trigonal BiBr6HgRb in P312 was studied in mBEEF (remark: doubtful: it includes the strain energy of another functional's geometry), where its formation energy equals -1.04 eV/atom.
Within hybrid DFT (HSE06), the (10-10) surface of Y2ScGa6 in P6/mmm (12.7 Å film) is found to have a density of states within about 0.2 eV of the Fermi level of 0.398 states/eV per atom.